Calculated properties

Calculations on K2Ba2Hg2BiSb in P-4m2, #115 with SevenNet-l3i5 (machine-learned potential) yield an energy of mixing from KBaHgBi and KBaHgSb in the F-43m structure of -0.817 meV/atom.

Calculations on SrNiF6(11-20) in R-3m, #166 (7.1 Å film) with HSE06 hybrid DFT yield an ionization potential of 10.92 eV.

With r2SCAN meta-GGA, we obtain for ordered Cd0.2Zn0.8Te(010) in Cm, #8 (6.5 Å film) a calculated band gap of 1.94 eV.

Calculations on a substitutional silicon impurity at the indium site (site 2 of 2) in In2GaP3 in R3, #146 (1 in 16) with HSE06 hybrid DFT yield a calculated widest gap near the Fermi level of 1.577 eV and a calculated gap between filled and empty levels of 0.000 eV.